formula; system; theory; remark; jump length across the barrier [Å]; maximum displacement of any glass atom between the initial and final states of the hop [Å]; migration energy Em for that individual jump from its shallower side, computed with coarser settings [eV]; energy barrier for that single jump from its lower-energy side at coarser settings [eV]
amorphous SiOₓ with x = 1.5 (modelled as Si44O66); one NH3 molecule, at one cell's bottleneck, in a ring of 8 Si and 7 O atoms, centred 1.72 Å from the nearest atom of the undisturbed glass, closest contact H to O 1.90 Å; r2SCAN+rVV10; "the glass is a bond-switching model; for the intact gas, which may also react with the glass"; 4.3; 0.5; 0.94; 1.04
amorphous ZnSnO3; one Ne atom, at one cell's bottleneck, in a ring of 2 Sn, 4 Zn and 6 O atoms, centred 1.44 Å from the nearest atom of the undisturbed glass, closest contact Ne to O 2.18 Å; r2SCAN+rVV10; "a learned potential made the glass; bonds of the glass change"; 3.9; 1.5; 1.30; 1.39
amorphous MgAl2O4; one H2 molecule, at one cell's bottleneck, in a ring of 4 Al and 4 O atoms, centred 1.66 Å from the nearest atom of the undisturbed glass, closest contact H to O 1.93 Å; r2SCAN+rVV10; "a learned potential made the glass; bonds of the glass change; a lower path may be missing"; 4.2; 0.3; 1.14; 1.20
Sc2O3 glass; one N2 molecule, at one cell's bottleneck, in a ring of 4 Sc and 4 O atoms, centred 1.6 Å from the nearest atom of the undisturbed glass, closest contact N to O 2.10 Å; r2SCAN+rVV10; "a learned potential made the glass; bonds of the glass change; for the intact gas, which may also react with the glass; a lower path may be missing"; 3.7; 0.9; 1.37; 2.40